Computed values

Calculations on the reactant complex of the gas-phase insertion SiH(CH3)3 + GeH2 → CH3GeH2SiH(CH3)CH3 (singlet) with PW6B95-D3(BJ)//ωB97X-D3(BJ) (remark: not checked against measurements) yield an enthalpy relative to the separated reactants at 298 K of -58.7 kJ/mol. With optB88-vdW on rev-vdW-DF2 geometries, we obtain for an ordered monolayer of the amine C8H19N (R-NH2 → RNH2*, R = octyl) on adsorbate-free Pt(111) surface (coverage 3.75 molecules nm⁻², 1 per surface cell) (remark: not checked against measurements; noisy by about 0.05 eV) a work function of the bare surface of 6.00 eV. With LAK + Landauer transport, we obtain for P at the fcc Cu Σ13(320)[001] STGB (replacing Cu, 1.45 solute atoms per nm²) (remark: the same calculation in r2SCAN missed its lab check on pure metals' clean boundaries; may not be converged) an impurity-induced excess boundary resistance (resistance × area) of 0.171 fΩ m², an areal resistance of 0.291 fΩ m², a mean electron reflection probability of 25.3 % and a Landauer conductance per unit area of 0.8681 ×10¹⁵ S/m². Calculations on rocksalt AlN co-doped with 2.08% Ti on the cation sublattice and 2.08% C on the anion sublattice (relaxed lattice parameters and positions (zero stress), one Al47TiCN47 SQS, no configurational averaging) with r²SCAN+rVV10 (remark: this method missed its lab check) yield an energy relative to the wurtzite-type (B4) structure of 291.8 meV per formula unit. With harmonic transition-state theory on RPBE//rev-vdW-DF2, we obtain for the reaction Si3H8* → SiH3SiH2* + SiH3* on Si-terminated PtSi(011) (axes b < a < c) precovered with 4.4 PF3 per nm² (1.58 nm² cell) (remark: the surface itself rearranges; the layer rearranges into a higher form than its reference, and a lower one may exist; an adsorbed state may be short-lived; the layer rearranges into a lower form than its reference; the layer has a lower arrangement that the search missed; the search may have missed a lower arrangement of the layer; only an estimate, as no saddle converged; may be too fast, as any rise to the separated fragments isn't counted) a log10 kb (s⁻¹ per site, unit coverages) at 300 °C of 7.8. With rev-vdW-DF2, we obtain for H2O adsorbed on Mo(110) precovered with 4.5 N(CH3)2 per nm² (1.12 nm² cell) a longest O-H bond length in the adsorbate of 0.99 Å. Calculations on the complex formed by C at a substitutional site and S at a substitutional site in Ge (at the measured lattice, charge +1, C3v symmetry, local vibrational mode: the 2nd highest of 2) with DFT-r2SCAN yield a KE(defect C)/KE(mode) of 0.82, a maximum kinetic energy distribution (KED) fraction among the 3 germanium atoms 2.00 Å from the defect's carbon of 0.04, a mode KE fraction on one Ge at 2.00 Å from defect C (2nd highest of 3 values) of 0.04, a fraction of the mode's kinetic energy on a Ge atom 2.00 Å from the defect's C atom (3rd largest fraction among 3 such atoms) of 0.04 and a vibration angle of the defect's C atom from a ⟨111⟩ direction of 0 °. With DFT-HSE06, we obtain for a Si atom (bonded to 4 Si at 2.35 to 2.56 Å; 3.5 Å from the defect's centre; 7.6 Å into the Si from the interface) at a Si vacancy (charge 0; 7.7 Å into the Si from the interface) in a stack of SiO2/Si(001) stack compressed biaxially by 1.5% (remark: one small model of the interface) a Si IAO charge (ground state) of 0.00 e.